Q: What does LDA against the same mixture relaxed again give for RaZn₇Sc₁₆O₃₂ (P4̄3m) (compare: mixture)?
A: The E(compound) − E(competing-phase mixture) in DFT-LDA is 65 meV atom⁻¹.